crystal; space group; measured; theory; remark; energy of formation [eV/atom]
1T-lithium titanium disulfide; -; -; optB88-vdW; doubtful: it includes the strain energy of another functional's geometry; -1.65
BaP3; P21/c; -; r2SCAN; -; -0.82
Ni14PtFe; Amm2; -; HSE06; doubtful: it includes the strain energy of another functional's geometry; -0.18
Pb3RuY3Ge2; P-62m; -; optB88-vdW; -; -0.36
CuNi2Zr; I4/mmm; -; RPA@r2SCAN; -; -0.31
Ti4N3; I4/mmm; -; LDA; -; -2.15
Al2Mo2La2C; C2/m; -; MACE-MPA-0 (machine-learned potential); -; -0.25
Ta2La4O11; P-1; -; SevenNet-l3i5 (machine-learned potential); -; -3.32
PbSn4S5; C2/m; -; PBEsol; -; -0.47
Tl2SiS3; C2/m; -; r2SCAN; -; -0.71
AlInCu2Se4; Ama2; -; LDA; doubtful: it includes the strain energy of another functional's geometry; -0.47
Mg2SiO4; I-42d; Mg2SiO4 (Pnma): formation enthalpy -2174 kJ/mol (298 K); PBEsol; -; -2.87
Sn3Ni2La9; P-3m1; -; PBEsol; -; -0.43
C12H24N2Te2; P-1; -; rVV10; -; -0.13
AlIn4N4As; R3m; -; MACE-MPA-0 (machine-learned potential); -; -0.10
VTaSSe3; P3m1; -; rev-vdW-DF2; -; -0.85